DFT results

Task: estimate the mBEEF result for LaYAg2 in #225.
Answer: calculated E_g 0.00 eV

Q: What does r2SCAN+D3(BJ) give for ScHBr2 in #194?
A: The ρ is 4.431 g/cm³, the mean nearest-neighbour (NN) spacing is 2.420 Å, the a-axis length is 3.588 Å, the unit-cell parameter c is 13.83 Å and the mean separation ⟨d⟩ between scandium and its 3 closest neighbors is 2.072 Å.

Q: What does HSE06 give for Ti2AgAu in #25 (superlattice, 1/1 stacking)?
A: The DOS near E_F (about ±0.4 eV) is 0.548 states/eV per atom, the spin polarization around the Fermi energy is -3.89 % and the maximum spin magnetic moment on a single atom is 1.213 μB.

Task: estimate the r2SCAN result for TaNbB4 in P6/mmm (2 + 2 superlattice).
Answer: bulk modulus K 306 GPa

Task: estimate the LDA result for Al2NbVO8 in #51 (superlattice, 2/2 stacking).
Answer: directionally averaged hole effective mass (harmonic mean) 1.550 mₑ

Task: estimate the PBEsol+DMFT result for VCrPt2 in #123 (superlattice, 1/1 stacking).
Answer: largest long-lived d-shell local moment in the paramagnetic state 1.582 μB, largest instantaneous d-shell magnetic moment 2.589 μB and quasiparticle mass enhancement 2.368

Q: What does HSE06 give for Zr2PtCo3Ge4 in #115?
A: The formation energy is -0.45 eV atom⁻¹.

Task: estimate the r2SCAN result for NiAu2Zn in #123.
Answer: formation energy -0.13 eV atom⁻¹

Task: estimate the TASK result for A15 Nb3Pt.
Answer: calculated E_g 0.00 eV
Experimentally, Nb3Pt (Pm-3n) has a band gap of 0 eV (A15, a metal, no gap).

Task: estimate the PET-OMat-S (machine-learned potential) result for B2 PdAl in #221.
Answer: formation energy -0.87 eV atom⁻¹
When PdAl (phase not stated) is measured, the formation enthalpy is -39 kcal/mol (298 K).

Q: What does LDA give for NbWIr6 in P-6m2 (1 + 1 superlattice) (remark: doubtful: it includes the strain energy of another functional's geometry)?
A: The formation energy is -0.49 eV atom⁻¹.

Q: What does PBEsol give for CsRbAg2Cd2Se4 in P-4m2 (1 + 1 superlattice)?
A: The V/N is 27.1 Å³ per atom.